transition-state theory on HSE06-D3(BJ)//r2SCAN+rVV10 (no better than guessing on published processes) run on Si0.5Ge0.5(100)-(2×1), with one Cl on each dimer atom versus amorphous SiO2 with 4.1 OH per nm², initial uptake of AsH3 with no inhibitor, precursor at 10 Pa (remark: r2SCAN+rVV10 missed its lab check on sticking probabilities; first steps on ideal surfaces, not a film's selectivity; one patch of a glass that a learned potential made; the limits are for a further step that takes 1 s or no time; the slab has a lower form; this approach missed its lab check on selectivity) finished: lower limit of log10 of the uptake rate on Cl-terminated SiGe over that on SiO2 (400 °C) = 7.3, lower limit of log10 of the uptake rate on Cl-terminated SiGe over that on SiO2 (500 °C) = 6.3, lower limit of log10 of the uptake rate on Cl-terminated SiGe over that on SiO2 (600 °C) = 5.6, upper limit of log10 of the uptake rate on Cl-terminated SiGe over that on SiO2 (400 °C) = 11.9, upper limit of log10 of the uptake rate on Cl-terminated SiGe over that on SiO2 (500 °C) = 10.3, upper limit of log10 of the uptake rate on Cl-terminated SiGe over that on SiO2 (600 °C) = 9.1